Computed values

Q: What does PBEsol give for K2NiF4-type dicalcium silicate (001) in I4/mmm, No. 139 (slab thickness = 5.8 Å)?
A: The surface energy is 0.85 J/m2.